{"formula": "Rb2Pt3US6", "sg": "Fmmm", "case": "(010) surface, ending in half a plane of Rb over Rb", "xc": "DFT (r2SCAN)", "scalar surface stress ½ Tr f (positive if tensile) [N/m]": -0.1}
{"formula": "BaPd2As2(100) surface", "sg": "P4/mmm, tetragonal", "case": "terminated by a half layer of PdAs2, with BaPd beneath", "xc": "DFT (r2SCAN)", "scalar surface stress ½ Tr f (positive if tensile) [N/m]": 0.3}
{"formula": "MnFe2AuN(101) surface", "sg": "P4/mmm, tetragonal", "case": "terminated by a half layer of MnFe, with FeAuN beneath", "xc": "DFT (r2SCAN)", "scalar surface stress ½ Tr f (positive if tensile) [N/m]": 0.7}
{"formula": "TaW7(001) surface", "sg": "P4/mmm, tetragonal", "case": "terminated by a half layer of TaW, with 2 W beneath", "xc": "DFT (r2SCAN)", "scalar surface stress ½ Tr f (positive if tensile) [N/m]": 2.4}
{"formula": "Er2Mo2C3(001) surface", "sg": "C2/m, monoclinic", "case": "Mo-terminated, with C beneath", "xc": "DFT (r2SCAN)", "scalar surface stress ½ Tr f (positive if tensile) [N/m]": 0.4}
{"formula": "A15 V3Ga(111) surface", "case": "terminated by a half layer of Ga, with 3 V beneath", "xc": "DFT (r2SCAN)", "scalar surface stress ½ Tr f (positive if tensile) [N/m]": 1.0}
{"formula": "Ti2CN(10-14) surface", "sg": "R-3m, rhombohedral", "case": "Ti2CN-terminated, with Ti2CN beneath", "xc": "DFT (r2SCAN)", "scalar surface stress ½ Tr f (positive if tensile) [N/m]": 3.7}
{"formula": "BaIn2P2(10-1) surface", "sg": "P2_1/m, monoclinic", "case": "In-terminated, with 2 P beneath", "xc": "r²SCAN+rVV10", "scalar surface stress ½ Tr f (positive if tensile) [N/m]": 0.2}
{"formula": "K2SeBr6(201) surface", "sg": "P4/mnc, tetragonal", "case": "terminated by a half layer of Br, with a half layer of Br, a half layer of K2Br2, a half layer of Br, Se, a half layer of Br and K2Br2 beneath", "xc": "r²SCAN+rVV10", "scalar surface stress ½ Tr f (positive if tensile) [N/m]": 0.1}
{"formula": "Heusler ScCu2In", "sg": "Fm-3m", "case": "(100) surface, ending in half a plane of Cu over ScIn", "xc": "DFT (r2SCAN)", "scalar surface stress ½ Tr f (positive if tensile) [N/m]": 1.2}
{"formula": "La2SiO4Se(100) surface", "sg": "Pbcm, orthorhombic", "case": "Se-terminated, with La beneath", "xc": "DFT (r2SCAN)", "scalar surface stress ½ Tr f (positive if tensile) [N/m]": 1.4}
{"formula": "NaVSe2", "sg": "R-3m", "case": "(11-26) surface, ending in Se over NaV", "xc": "DFT (r2SCAN)", "scalar surface stress ½ Tr f (positive if tensile) [N/m]": 0.7}
{"formula": "SrMn2Sb2(20-21) surface", "sg": "P-3m1, trigonal", "case": "terminated by a half layer of Sr, with Mn beneath", "xc": "r²SCAN+rVV10", "scalar surface stress ½ Tr f (positive if tensile) [N/m]": -0.3}
{"formula": "Ag3O(10-10) surface", "sg": "P-31m, trigonal", "case": "O-terminated, with 2 Ag beneath", "xc": "DFT (r2SCAN)", "scalar surface stress ½ Tr f (positive if tensile) [N/m]": 1.7}
{"formula": "AlB2-type YB2", "sg": "P6/mmm", "case": "(0001) surface, ending in half a plane of Y over 2 B", "xc": "DFT (r2SCAN)", "scalar surface stress ½ Tr f (positive if tensile) [N/m]": 3.9}
{"formula": "rock-salt YbS(110) surface", "case": "terminated by a half layer of YbS, with YbS beneath", "xc": "DFT (r2SCAN)", "scalar surface stress ½ Tr f (positive if tensile) [N/m]": 0.4}
{"formula": "AlB2-type MoB2(10-10) surface", "case": "terminated by a half layer of Mo, with B beneath", "xc": "DFT (r2SCAN)", "scalar surface stress ½ Tr f (positive if tensile) [N/m]": 3.6}
{"formula": "Sr2MgH6(0001) surface", "sg": "P-3m1, trigonal", "case": "Sr-terminated, with 3 H beneath", "xc": "DFT (r2SCAN)", "scalar surface stress ½ Tr f (positive if tensile) [N/m]": 0.3}
{"formula": "C6H2Cl4InN2S4(010) surface", "sg": "Cmcm, orthorhombic", "case": "terminated by 2 N, with 4 S and 2 Cl beneath", "xc": "r²SCAN+rVV10", "scalar surface stress ½ Tr f (positive if tensile) [N/m]": 0.0}
{"formula": "CaAs3", "sg": "P-1", "case": "(010) surface, ending in Ca over 2 As", "xc": "DFT (r2SCAN)", "scalar surface stress ½ Tr f (positive if tensile) [N/m]": -0.5}
{"formula": "Sc4Zn2InGa(11-20) surface", "sg": "R-3m, rhombohedral", "case": "Sc4Zn2InGa-terminated, with Sc4Zn2InGa beneath", "xc": "DFT (r2SCAN)", "scalar surface stress ½ Tr f (positive if tensile) [N/m]": 1.4}
{"formula": "Ba4Al5(0001) surface", "sg": "P6_3/mmc, hexagonal", "case": "Ba-terminated, with Al beneath", "xc": "DFT (r2SCAN)", "scalar surface stress ½ Tr f (positive if tensile) [N/m]": 0.4}
{"formula": "LaSbO4", "sg": "P21/c", "case": "(100) surface, ending in O over La", "xc": "DFT (r2SCAN)", "scalar surface stress ½ Tr f (positive if tensile) [N/m]": 0.0}
{"formula": "Na2Sn(OH)6(01-12) surface", "sg": "R-3, rhombohedral", "case": "H-terminated, with O and Na beneath", "xc": "r²SCAN+rVV10", "scalar surface stress ½ Tr f (positive if tensile) [N/m]": 0.3}
{"formula": "GdAl(010) surface", "sg": "Pbcm, orthorhombic", "case": "Gd-terminated, with Al beneath", "xc": "DFT (r2SCAN)", "scalar surface stress ½ Tr f (positive if tensile) [N/m]": 1.0}
{"formula": "Co3Ga2Ge(130) surface", "sg": "Cmmm, orthorhombic", "case": "terminated by a half layer of Ga2Ge, with 3 Co beneath", "xc": "DFT (r2SCAN)", "scalar surface stress ½ Tr f (positive if tensile) [N/m]": 1.7}
{"formula": "Pb4Zr3TiO12", "sg": "I4mm", "case": "(100) surface, ending in half a plane of Pb4O4 over Zr3TiO8", "xc": "DFT (r2SCAN)", "scalar surface stress ½ Tr f (positive if tensile) [N/m]": 1.2}
{"formula": "ScAg4", "sg": "I4/m", "case": "(110) surface, ending in Ag over Ag and Sc", "xc": "DFT (r2SCAN)", "scalar surface stress ½ Tr f (positive if tensile) [N/m]": 0.9}
{"formula": "Cd3TeSe2(010) surface", "sg": "Fdd2, orthorhombic", "case": "Se-terminated, with Cd2Te beneath", "xc": "r²SCAN+rVV10", "scalar surface stress ½ Tr f (positive if tensile) [N/m]": 0.4}
{"formula": "Ca2Bi(110) surface", "sg": "I4/mmm, tetragonal", "case": "terminated by a half layer of Ca, with CaBi beneath", "xc": "r²SCAN+rVV10", "scalar surface stress ½ Tr f (positive if tensile) [N/m]": 0.2}
{"formula": "Tm2Al3Si2(001) surface", "sg": "C2/m, monoclinic", "case": "terminated by a half layer of Al, with Al and Tm beneath", "xc": "DFT (r2SCAN)", "scalar surface stress ½ Tr f (positive if tensile) [N/m]": 0.6}
{"formula": "B1 InSe(110) surface", "case": "terminated by a half layer of InSe, with InSe beneath", "xc": "DFT (r2SCAN)", "scalar surface stress ½ Tr f (positive if tensile) [N/m]": 2.1}